## Lu–Pt pair (neutral atoms, isolated), lowest electronic state found, head-on collision, vs. center-of-mass energy
scalar-relativistic MP2 results
remark: not checked against measurements; lacks spin-orbit coupling, which matters here
minimum interatomic separation R_min in a collision at 30 eV: 1.424 angstrom
minimum interatomic separation R_min in a collision at 100 eV: 1.199 angstrom

## sphalerite-type Al₀.₇₅Sc₀.₂₅N with 4.17% Zn occupancy of the cation sites and 4.17% O occupancy of the anion sites, stress-free, Al₃₄Sc₁₂Zn₂N₄₆O₂ SQS supercell, one configuration
r²SCAN results
remark: the same calculation in HSE06 missed its lab check
calculated band gap (counting any defect levels): 3.14 eV

## gaseous In(C2H5)3
RPBE//r²SCAN+rVV10 results
remark: only r2SCAN+rVV10 has a lab check's verdict
dimerisation energy per dimer, negative if bound: 0.48 eV

## Bi_5/(2×2)-O/Ru(0001) (θ_O = 0.25 ML, O at hcp sites), lowest-energy isomer identified, without surface reaction
RPBE results
remark: the same calculation in r2SCAN+rVV10 missed its lab check; a larger cell may hold a lower, longer shape
cluster binding energy per atom vs. separated adatoms on the surface (positive = bound): -0.33 eV
binding energy of one atom to the rest of the adsorbed cluster, relative to an isolated adatom (positive if bound): -0.67 eV
E_b = (E_slab + n E_atom − E_cluster/slab)/n: 2.68 eV
ΔE of fission into supported clusters of size 3 and 2: -1.03 eV

## fluorinated monoclinic ZrO2(-111), with 18.0 F per nm², etch step *ZrF4 + *O + HF(g) + HF(g) → *ZrF4-F + *O-H + HF(g) (HF splitting its H-F bond over ZrF4 and O, with a second HF as the proton's relay), at a site with one Zr that starts bonded to O at 1.97, O at 1.99, O at 2.24, F at 2.02, F at 2.07, F at 2.16 and F at 2.36 Å, 1.33 nm² cell
HSE06-D3(BJ)//r²SCAN+rVV10 results
remark: the surface is metastable, as it has a lower form
slab LUMO energy vs. vacuum after reaction, with any gas-phase product removed: -4.86 eV

## H-containing amorphous SiOCN (11 at.% H, simulated as Si₄₀O₄₀N₁₈C₁₀H₁₄), one CH4 molecule, closest guest–host pair H···O at 1.96 Å, in one cell's bottleneck, bounded by a ring of 7 Si, 2 N and 5 O and centred 1.83 Å from the nearest atom of the glass without the guest
transition-state theory on r²SCAN+rVV10 results
remark: not checked against measurements; the glass is a bond-switching model; may hold only below about 10^5 Pa; uncertain by an order of magnitude or more; a real film may be far more permeable
log_10 of the 25 °C dilute-gas permeability through that cell, expressed in mol s⁻¹ m⁻¹ Pa⁻¹: -68.7

## a-InGaZnO₄, In atom (neighbours O at 2.08, 2.10, 2.12, 2.18 and 2.29 Å; nearest metal Ga at 3.12 Å), pristine, quenched model 1
r²SCAN results
remark: not checked against measurements; a learned potential made the glass
In 1s binding energy shift in the initial-state approximation, relative to the In mean in the pristine film: -0.23 eV

## gaseous PtF3
PBE0-D3(BJ) results
magnitude of the dipole moment: 2.73 D
ε_HOMO: -9.05 eV
calculated frontier orbital energy gap: 3.09 eV
vibrational zero-point energy: 15.2 kJ mol⁻¹
standard molar entropy at 298 K: 322 J/(mol K)
harmonic wavenumber of the most intense infrared absorption: 702 1/cm

## HfCp(NMe2)3 adsorbed on Si(100)-(2×1), with one OH and one H on each dimer, and every OH on the same side of the row, adsorbed as the whole molecule, 0.85 per square nanometre
ωB97M-V//r²SCAN+rVV10 results
remark: not checked against measurements
adsorbate binding energy E_b (more negative = stronger binding): -1.06 eV

## dissociative electron capture by gaseous CdH₂ to give CdH + H⁻
CCSD(T)//ωB97X-D3(BJ) results
remark: not checked against measurements
0 K thermochemical threshold energy: 2.30 eV

## the gas-phase dissociative electron attachment e⁻ + SnH3(OH) → SnH3 + OH⁻
PBE0-D3(BJ)//ωB97X-D3(BJ) results
remark: not checked against measurements
0 K thermochemical threshold energy: 2.12 eV

## zinc-blende InAs in F-43m, Pb on In's site, in the growth that favours it most, with chemical potentials relative to the elements of -0.17 eV for Pb and -0.72 eV for In
r²SCAN+rVV10 with HSE06 band edges results
remark: not checked against measurements
defect formation energy of the +1 charge state for E_F at the valence band edge: 0.07 eV
formation energy (E_F = E_g/2): 0.28 eV

## amorphous phase of In-Ga-Zn-O with 3:1:1 cation stoichiometry, O atom (bonded to 3 In; 2.62 Å from the defect) at interstitial H (charge -1; as H on metal; nearest metals In at 1.7 Å, In at 2.1 Å, In at 3.1 Å, In at 3.5 Å and Ga at 4.0 Å)
r²SCAN results
remark: such values missed their lab check; a learned potential made the glass; usually not the lowest form at this charge; includes a lasting rearrangement of the glass
C_Q(¹⁷O): 5.80 MHz
η_Q: 0.11

## Cu₂O(100) with 5.6×10¹⁴ cm⁻² bridging OH (copper native oxide model), reaction O-H* + CoCp2 → O-Co(C5H5)* + CpH (CoCp2 = bis(cyclopentadienyl)cobalt), surface cell area 1.43 nm², p = 10 Pa
transition-state theory on HSE06-D3(BJ)//r²SCAN+rVV10 results
remark: r2SCAN+rVV10 missed its lab check on sticking probabilities; a spin crossing wasn't calculated; its electronic state is in doubt
log10(r_net / s⁻¹) per site at 150 °C, competing reactions neglected: -7.5
log10(r_net / s⁻¹) per site at 250 °C, competing reactions neglected: -6.3
log10(r_net / s⁻¹) per site at 350 °C, competing reactions neglected: -5.5
log10(r_net / s⁻¹) per site at 450 °C, competing reactions neglected: -4.9

## dehydrated amorphous SiO₂ with strained, exposed Si sites and 1.4 free OH/nm², Si atom (in H5Si2; bonded to 3 H and Si) of reacted Si2H6 (split into H5Si2 (on O) and H (on Si)), surface coverage 0.69 nm⁻²
HSE06 ΔSCF on r²SCAN+rVV10 geometries results
remark: its lab check passed, but had no case like this; one small patch, and a learned potential made the glass; the surface is metastable, as it has a lower form; other products may be lower
Si 2p3/2 XPS binding energy referred to the vacuum level of the surface before adsorption and calibrated to a single measured peak: 105.85 eV
Si 2p3/2 BE shift from the substrate signal: -3.00 eV

## gas-phase electron-impact dissociative ionization AlFBr₂ + e⁻ → F⁺ + AlBr₂ + 2e⁻
B2GP-PLYP-D3(BJ)//ωB97X-D3(BJ) results
remark: not checked against measurements
0 K thermochemical threshold energy: 23.84 eV